Computed values

Calculations on a nearest-neighbor Sn<sub>Hf</sub>–Ta<sub>Hf</sub> pair in baddeleyite-type HfO<sub>2</sub> (net spin 1 μB at charge -2 and 2 μB at charge -3) with DD-r²SCAN (remark: the pair isn't bound at some charges; the host also self-traps holes; such values missed their lab check) yield an emission bandwidth at 0 K for hole capture by a center of charge -3 of 0.52 eV.
Calculations on an In atom (bonded to 6 O; 2.79 Å from the defect) at interstitial H (charge +1; as a hydroxyl; nearest metals Zn at 2.4 Å, In at 2.5 Å, Zn at 2.7 Å, In at 2.8 Å and Ga at 2.8 Å) in amorphous In-Ga-Zn oxide (In:Ga:Zn = 3:1:2) with LAK on r²SCAN geometries (remark: such values missed their lab check, which had only other elements; a learned potential made the glass) yield a ¹¹⁵In quadrupolar coupling constant C_Q of -210 MHz.
With r²SCAN+rVV10//rev-vdW-DF2, we obtain for the reaction Ni(PF3)4(g) + SiH3CH3(g) → NiSi(s) + 4 PF3(g) + H2(g) + CH4(g) (remark: this method missed its lab check, putting depositions too far uphill) a Gibbs free energy of reaction at 200 °C and 1 bar partial pressure of each gas of -1.74 eV, a Gibbs free energy of reaction at 300 °C and 1 bar partial pressure of each gas of -2.31 eV and a Gibbs free energy of reaction at 400 °C and 1 bar partial pressure of each gas of -2.87 eV.
With r²SCAN, we obtain for an ordered alloy with Y on 1 of 16 Cu sites in Cu (Fm-3m) (neutral Cu15Y cell of symmetry Im-3m, in tension along [110], other stresses relaxed) a transverse strain ε<sub>⊥</sub> orthogonal to [001] and the load under an applied tensile strain of 6.2% of 1.4 %, a transverse strain ε<sub>⊥</sub> orthogonal to [001] and the load under an applied tensile strain of 6.9% of 1.6 % and a transverse strain ε<sub>⊥</sub> orthogonal to [001] and the load under an applied tensile strain of 7.5% of 1.8 %.
With HSE06 + transition-state theory with a kT/h prefactor, we obtain for an AsGaIn≡As• centre near the interface of Al<sub>2</sub>O<sub>3</sub> on As-terminated In<sub>0.5</sub>Ga<sub>0.5</sub>As(001) (1.4 Å into the In0.5Ga0.5As from interface 2, the lower As-terminated (001) face of In0.5Ga0.5As against Al2O3, total charge 0, reaction: As-H → H in one of that atom's back bonds) (remark: one path at one site in one model; the bonds that change differ from those named; the reactants have a lower arrangement; not checked against measurements) a base-10 logarithm of the zero-point-corrected forward rate in s⁻¹ at 125 °C of 5.4 and a base-10 logarithm of the zero-point-corrected forward rate in s⁻¹ at 400 °C of 8.7.
With HSE, we obtain for the point defect Be<sub>i</sub> in c-Si (charge +1, spin 1/2, about D3d symmetry, nucleus: Si with 4 Si at 2.35 to 2.36 Å, 3.56 Å from the atom with the most spin, mean of 2 alike) (remark: the isotropic part lacks core polarization) a Si-29 contact hyperfine constant of -47.8 MHz and an anisotropic HF interaction constant b for ²⁹Si (defined by A∥ = a + 2b) of 0.15 MHz.
With ωB97M-V//ωB97X-D3(BJ), we obtain for the gas-phase dissociation AsCl2(hmds)⁺ → AsCl(hmds)⁺ + Cl (hmds: bis(trimethylsilyl)amido) (remark: not checked against measurements) a D(0 K) of 1.36 eV.
Calculations on an O atom (bonded to 4 Zn at 1.92 to 2.11 Å) (the lower in coupling of 2 such) in amorphous In-Zn oxide (In:Zn = 1:5) (defect-free, quenched sample 6) with LAK on r²SCAN geometries (remark: such values missed their lab check; a learned potential made the glass; the sign means little, as η is near 1) yield a nuclear quadrupole coupling constant C_Q of ¹⁷O of 2.19 MHz.
With r²SCAN+rVV10, we obtain for the band of the bend of OH bonded to Si (mixed with the Si-O stretch of OH bonded to Si; 3 modes per cell) at the reacting site after the step O-H* + O-HfCl3* → (O)2HfCl2* + HCl (earlier: HfCl4 binds at O-H and loses Cl as HCl) on amorphous SiO<sub>2</sub> surface carrying 4.1 × 10¹⁴ OH/cm² (1.5 nm² cell) (remark: one small patch, and a learned potential made the glass; the product may have lower forms; less sure, as it couples to atoms that were held) a share of the assigned vibration in the band of 63 %.
Calculations on SiH<sub>2</sub>I on silicon-terminated tetragonal WSi<sub>2</sub>(112) with a pre-existing CH<sub>3</sub> coverage of 4.8 per nm² (1.24 nm² cell) with rev-vdW-DF2 (remark: this method missed its lab check on clean surfaces; the surface itself rearranges) yield an E<sub>form</sub> (ref. SiH<sub>4</sub>(g), HI(g), H<sub>2</sub>(g)) of -1.18 eV.
With DD-r²SCAN, we obtain for a nearest-neighbor C<sub>O</sub>–Zn<sub>Al</sub> pair in α-Al<sub>2</sub>O<sub>3</sub> (in its lowest form at each charge) (remark: its two charges lie on unlike sites or axes; not checked against measurements) a (1+/1−) defect level above the top of the valence band of 4.28 eV, a rate of change with pressure of E<sub>T</sub> − E<sub>V</sub> for the (+1/-1) level of 6 meV/GPa and a d(E<sub>C</sub> − E<sub>T</sub>)/dp, +1/-1 level of 44 meV/GPa.
Calculations on the point defect Pb<sub>Ga</sub> in monoclinic Ga<sub>2</sub>O<sub>3</sub> (charge -1, on the Ga site with 6 O at 1.94 to 2.07 Å, atom: O with 2 Ga at 1.79 Å and 1 Pb at 2.28 Å, 2.3 Å from the defect) with r²SCAN yield a ground-state partial charge on oxygen from Bader analysis of -1.30 e and an O Bader charge variation ΔQ with respect to the perfect lattice of 0.00 e.